InOBr (indium oxide bromide) [I4/m] was studied in r2SCAN meta-GGA, where its electronic permittivity by r2SCAN equals 4.19.
The (1 1 0) surface of Al₂O₃ (aluminium oxide) [Cmc2₁] was studied in r2SCAN meta-GGA, where its surface energy equals 1.19 J/m2. In experiments on Al2O3 (phase not stated), the mean surface energy is 0.905 J/m² (polycrystal).
Within HSE06 hybrid DFT, Ag2 Ga1 In1 Se2 Te2 [C2] is found to have a calculated band gap of 1.12 eV.
Within r2SCAN+rVV10, Mg2 S3 Sc1 [P6₃/mmc] is found to have a least plasma energy over polarisations of 0.37 eV, a ratio of the second-greatest to the greatest of the three principal plasma energies of 1, a share of sunlight that a flat surface absorbs of 72 %, a transmittance of daylight through a film 10 nm thick of 76 %, a plasmonic quality −ε1/ε2 at 1550 nm of 0.07 and a reflectance at 1550 nm of 58 %.
Within r2SCANh, Al1 Li1 P2 Zn1 [I2₁2₁2₁] is found to have a calculated least direct gap of 2.13 eV, a density of 3.06 g/cm³ and an energy above competing phases of 46 meV/atom.
Within r2SCAN meta-GGA, Bi6 Sn5 [R3̄m] is found to have a root-mean-square Fermi velocity of 11.27 10⁵ m/s, a plasma frequency along a of 7.25 eV, a plasma frequency along b of 7.25 eV and a plasma frequency along c of 6.50 eV.
Within r2SCAN meta-GGA, PdBr₂ (palladium dibromide) [R3̄] is found to have a formation energy of -0.42 eV/atom. When PdBr2 (P21/c) is measured, the formation enthalpy is -104.2 kJ/mol, or -0.36 eV/atom (298 K).
Within HSE06+D3, of the electrons alone, at long wavelengths, PdS2 [R-3m] is found to have a birefringence of 1.385 and a refractive index of 3.854.